PtCd2In [P4/mmm, #123] was studied in DFT-LDA (remark: doubtful: it includes the strain energy of another functional's geometry), where its formation enthalpy equals -0.1 eV atom⁻¹.

CaPd2AsP3 [Imm2, #44] was studied in r2SCAN meta-GGA, where its volume per atom equals 20 A^3/atom.

Pd2SiGeS8 [P-1, #2] was studied in DFT-LDA (remark: doubtful: the gap is so narrow that the bands may be inverted), where its mh* (harmonic average over directions) equals 0.537 m_0.

Ta8AlGaGe2 [P422] was studied in HSE06 hybrid DFT, where its electronic density of states near the Fermi level (within about 0.4 eV) equals 0.431 states/eV per atom, its G_VRH equals 125.6 GPa, its isotropic Young's modulus in the Voigt–Reuss–Hill (VRH) scheme equals 314.4 GPa, its highest zone-center phonon frequency of the computed cell equals 427.8 cm-1, its mixing energy relative to Ta4AlGe and Ta4GaGe in the I422 structure equals -0.381 meV atom⁻¹ and its Poisson's ratio (Hill) equals 0.252.